Simulation summary

simple cubic antimony / r²SCAN / average band velocity magnitude at E_F: 16.62 10⁵ m/s
tellurium (Te) (No. 51) / GGA-PBE (remark: doubtful) / average band velocity magnitude at E_F: 11.44 10⁵ m/s
EuZn3 intermetallic (No. 225), lattice fixed to that of EuAu3 / GGA-PBEsol / average band velocity magnitude at E_F: 2.756 10⁵ m/s / highest spin magnetic moment among all atomic sites: 6.486 Bohr magnetons
titanium aluminide (TiAl) (No. 65), lattice fixed to that of MoAl / r²SCAN (remark: doubtful) / average band velocity magnitude at E_F: 3.780 10⁵ m/s
cobalt(II) selenide (CoSe) (No. 194), [0001] axis strained uniaxially by -3.6% / GGA-PBE (remark: doubtful) / average band velocity magnitude at E_F: 3.408 10⁵ m/s
NbAlN2 (niobium aluminum nitride) (No. 164), biaxial ε_∥ = +1.2%, (0001) plane / GGA-PBE (remark: doubtful) / average band velocity magnitude at E_F: 4.340 10⁵ m/s
MoW2 (Fmmm) / PW91 (remark: doubtful) / average band velocity magnitude at E_F: 7.876 10⁵ m/s
AuIn intermetallic (No. 225) / r²SCAN (remark: doubtful) / average band velocity magnitude at E_F: 13.68 10⁵ m/s
TiCo (Pm-3m), at 8 GPa / RPBE / average band velocity magnitude at E_F: 3.542 10⁵ m/s
CeSn3 intermetallic (No. 221) / r²SCAN (remark: doubtful) / average band velocity magnitude at E_F: 3.043 10⁵ m/s
silver (Ag) / LDA (remark: doubtful) / average band velocity magnitude at E_F: 14.36 10⁵ m/s
CCrNNb (No. 160) / GGA-PBE / average band velocity magnitude at E_F: 4.023 10⁵ m/s / highest spin magnetic moment among all atomic sites: 2.094 Bohr magnetons